Computed values

| Formula | Case | Method | Remark | Result |
|---|---|---|---|---|
| amorphous phase of In-Ga-Zn-O with 2:1:3 cation stoichiometry | O atom (bonded to 1 In and 2 Zn at 1.94 to 2.07 Å), no defects, quench #3 | r2SCAN | such values missed their lab check; a learned potential made the glass | ¹⁷O C_Q 3.55 MHz; quadrupole asymmetry parameter η 0.82 |
| amorphous phase of In-Ga-Zn-O with 1:3:6 cation stoichiometry | O atom (neighbours Zn at 1.98 Å (which has 4 O), Zn at 1.99 Å (4 O), Zn at 2.01 Å (4 O), In at 2.18 Å (3 O); 1.54 Å from the defect) at an O vacancy (charge 0; the missing O was bonded to 1 In, 1 Ga and 2 Zn; nearest metals In at 1.6 Å, Ga at 1.9 Å, Zn at 2.1 Å, Zn at 2.1 Å and Zn at 3.5 Å) | LAK on r2SCAN geometries | such values missed their lab check; a learned potential made the glass; the sign means little, as η is near 1 | ¹⁷O C_Q 1.78 MHz; quadrupole asymmetry parameter η 0.87 |
| amorphous In-Zn mixed oxide with a molar In-to-Zn ratio of 1:3 | O atom (bonded to 4 Zn; 3.91 Å from the defect) at an O vacancy (charge 0; the missing O was bonded to 4 Zn; nearest metals Zn at 1.6 Å, Zn at 1.8 Å, Zn at 1.9 Å, Zn at 2.1 Å and Zn at 3.5 Å) | HSE06 on r2SCAN geometries | such values missed their lab check; a learned potential made the glass | ¹⁷O C_Q -1.96 MHz |
| amorphous In-Ga mixed oxide with a molar In-to-Ga ratio of 2:1 | O atom (bonded to 3 In and 1 Ga; 2.65 Å from the defect) at an O vacancy holding one H (charge -1; as H on metal; the missing O was bonded to 2 In and 1 Ga; nearest metals In at 1.6 Å, Ga at 1.8 Å, In at 2.2 Å, In at 3.5 Å and In at 3.5 Å) | LAK on r2SCAN geometries | such values missed their lab check; a learned potential made the glass; it may ionize in a larger cell; metals trap two of the electrons, and in HSE06 such forms are almost never as stable as charge +1 | ¹⁷O C_Q 2.04 MHz |
| amorphous In-Zn oxide (In:Zn = 1:5) | O atom (bonded to 4 Zn; 2.23 Å from the defect) at an O vacancy holding one H (charge +1; as H on metal; the missing O was bonded to 4 Zn; nearest metals Zn at 1.9 Å, Zn at 2.0 Å, Zn at 2.1 Å, Zn at 3.1 Å and Zn at 3.1 Å) | r2SCAN | such values missed their lab check; a learned potential made the glass | ¹⁷O C_Q -1.96 MHz; quadrupole asymmetry parameter η 0.79 |
| amorphous Ga-Zn mixed oxide with a molar Ga-to-Zn ratio of 2:1 | O atom (neighbours Ga at 1.83 Å (which has 4 O), Zn at 1.87 Å (3 O), Ga at 1.87 Å (5 O); 2.49 Å from the defect) at interstitial H (charge -1; as H on metal; nearest metals Ga at 1.6 Å, Zn at 1.9 Å, Ga at 3.0 Å, Ga at 3.3 Å and Ga at 3.6 Å) | r2SCAN | such values missed their lab check; a learned potential made the glass; usually not the lowest form at this charge; includes a lasting rearrangement of the glass | ¹⁷O C_Q 4.26 MHz; quadrupole asymmetry parameter η 0.29 |
| amorphous In-Zn mixed oxide with a molar In-to-Zn ratio of 2:1 | O atom (bonded to 4 In and 1 Zn; 2.26 Å from the defect) at an O vacancy (charge +2; the missing O was bonded to 3 In; nearest metals In at 1.9 Å, In at 2.2 Å, In at 2.5 Å, In at 3.0 Å and In at 3.2 Å) | HSE06 on r2SCAN geometries | such values missed their lab check; a learned potential made the glass | ¹⁷O C_Q 1.84 MHz |
| amorphous In-Ga mixed oxide with a molar In-to-Ga ratio of 1:1 | O atom (bonded to 3 In and 1 Ga; 2.76 Å from the defect) at an O vacancy holding one H (charge -1; as H on metal; the missing O was bonded to 3 In and 1 Ga; nearest metals Ga at 1.7 Å, In at 2.0 Å, In at 2.4 Å, In at 2.7 Å and In at 2.9 Å) | r2SCAN | such values missed their lab check; a learned potential made the glass; the structure isn't a minimum in HSE06; it may ionize in a larger cell; metals trap two of the electrons, and in HSE06 such forms are almost never as stable as charge +1 | ¹⁷O C_Q 2.87 MHz; quadrupole asymmetry parameter η 0.58 |
| amorphous Ga-Zn mixed oxide with a molar Ga-to-Zn ratio of 1:2 | O atom (bonded to 4 Zn; 3.33 Å from the defect) at an O vacancy with one H 3.9 Å away (charge -1; as H on metal; the missing O was bonded to 4 Zn; the metals nearest to the vacant site are Zn at 1.6 Å, Zn at 1.8 Å, Zn at 1.9 Å, Zn at 2.1 Å and Zn at 2.9 Å) | HSE06 on r2SCAN geometries | such values missed their lab check; a learned potential made the glass; it may ionize in a larger cell; metals trap two of the electrons, and in HSE06 such forms are almost never as stable as charge +1 | ¹⁷O C_Q 1.86 MHz |
| amorphous phase of In-Ga-Zn-O with 1:2:1 cation stoichiometry | O atom (bonded to 3 Ga; 3.76 Å from the defect) at interstitial H (charge +1; as a hydroxyl; nearest metals Ga at 2.4 Å, Ga at 2.4 Å, Zn at 2.6 Å, Zn at 2.7 Å and In at 2.8 Å) | LAK on r2SCAN geometries | such values missed their lab check; a learned potential made the glass | ¹⁷O C_Q 5.95 MHz |
| amorphous In-Zn mixed oxide with a molar In-to-Zn ratio of 5:1 | O atom (bonded to 4 In; 2.68 Å from the defect) at an O vacancy holding one H (charge +1; as H on metal; the missing O was bonded to 4 In; nearest metals In at 2.1 Å, In at 2.2 Å, In at 2.2 Å, In at 2.4 Å and In at 3.8 Å) | LAK on r2SCAN geometries | such values missed their lab check; a learned potential made the glass; includes a lasting rearrangement of the glass | ¹⁷O C_Q 2.54 MHz |
| amorphous In-Ga-Zn oxide (In:Ga:Zn = 5:1:3) | O atom (bonded to 3 In; 1.46 Å from the defect) at interstitial H (charge +1; as a hydroxyl; nearest metals In at 2.6 Å, In at 2.6 Å, In at 2.7 Å, In at 2.7 Å and In at 2.8 Å) | LAK on r2SCAN geometries | such values missed their lab check; a learned potential made the glass; the sign means little, as η is near 1 | ¹⁷O C_Q -1.97 MHz |
| amorphous In-Ga mixed oxide with a molar In-to-Ga ratio of 3:1 | O atom (bonded to 1 In and 2 Ga; 2.88 Å from the defect) at an O vacancy (charge +2; the missing O was bonded to 2 In and 1 Ga; nearest metals Ga at 2.3 Å, In at 2.5 Å, In at 2.5 Å, Ga at 2.6 Å and In at 2.9 Å) | r2SCAN | such values missed their lab check; a learned potential made the glass; the sign means little, as η is near 1 | ¹⁷O C_Q 4.28 MHz; quadrupole asymmetry parameter η 0.95 |
| amorphous In-Zn mixed oxide with a molar In-to-Zn ratio of 1:1 | O atom (bonded to 1 In and 3 Zn; 2.96 Å from the defect) at an O vacancy (charge +2; the missing O was bonded to 4 In; nearest metals In at 2.3 Å, In at 2.5 Å, In at 2.7 Å, In at 2.8 Å and Zn at 3.1 Å) | r2SCAN | such values missed their lab check; a learned potential made the glass; includes a lasting rearrangement of the glass | ¹⁷O C_Q 2.39 MHz; quadrupole asymmetry parameter η 0.83 |
| amorphous Ga-Zn mixed oxide with a molar Ga-to-Zn ratio of 1:5 | O atom (neighbours Ga at 1.90 Å (which has 4 O), Ga at 2.02 Å (5 O), Zn at 2.06 Å (4 O), Zn at 2.12 Å (4 O); 3.36 Å from the defect) at an O vacancy (charge +2; the missing O was bonded to 1 Ga and 2 Zn; nearest metals Zn at 1.8 Å, Zn at 1.8 Å, Ga at 2.9 Å, Zn at 3.1 Å and Zn at 3.5 Å) | LAK on r2SCAN geometries | such values missed their lab check; a learned potential made the glass | ¹⁷O C_Q 3.03 MHz; quadrupole asymmetry parameter η 0.55 |
| amorphous phase of In-Ga-Zn-O with 3:2:1 cation stoichiometry | O atom (bonded to 2 In and 2 Ga; 3.33 Å from the defect) at an O vacancy (charge +2; the missing O was bonded to 1 In, 2 Ga and 1 Zn; nearest metals In at 2.3 Å, Zn at 2.4 Å, Ga at 2.6 Å, Ga at 2.7 Å and Ga at 3.1 Å) | HSE06 on r2SCAN geometries | such values missed their lab check; a learned potential made the glass; the sign means little, as η is near 1 | ¹⁷O C_Q 3.82 MHz |